Calculated properties

monoclinic Mg4RhGe (C2/c) by r2SCAN meta-GGA -> states at the Fermi level 0.41 per eV per atom
tetragonal Mg4RhZn (I4/mcm) by r2SCAN meta-GGA -> states at the Fermi level 0.42 per eV per atom
SrMg4Pt (Pmma) by r2SCAN meta-GGA -> states at the Fermi level 0.52 per eV per atom
Li4CrU3S8 (C2/m) by r2SCAN meta-GGA -> states at the Fermi level 0.19 per eV per atom
cubic V3Ga2C (P4_132) by r2SCAN meta-GGA -> states at the Fermi level 0.46 per eV per atom
orthorhombic RhTaO4 (Cmmm) by r2SCAN meta-GGA -> states at the Fermi level 0.038 per eV per atom
monoclinic Zr3CoAu (C2/m) by r2SCAN meta-GGA -> states at the Fermi level 0.97 per eV per atom
Y2RuIr (P4/mmm) by r2SCAN meta-GGA -> states at the Fermi level 0.44 per eV per atom
orthorhombic Ti3Nb2Mo3 (Immm) by r2SCAN meta-GGA -> states at the Fermi level 1.27 per eV per atom
orthorhombic Zr2RhAs (Amm2) by r2SCAN meta-GGA -> states at the Fermi level 0.77 per eV per atom
tetragonal CaPt2O4 (P4_2/mmc) by r2SCAN meta-GGA -> states at the Fermi level 0.64 per eV per atom
Ag2Sn3Se8 (C2/m) by r²SCAN+rVV10 -> states at the Fermi level 0.30 per eV per atom